Simulation summary

MoSeS (space group P-6m2), temperature: 300
functional: r2SCAN+D4
c-axis lattice thermal conductivity at 300 K from the Boltzmann transport equation with r2SCAN: 1.15 W/m-K

LiBa3Ca4 (space group R-3m)
functional: DFT (r2SCAN)
compression modulus: 11 GPa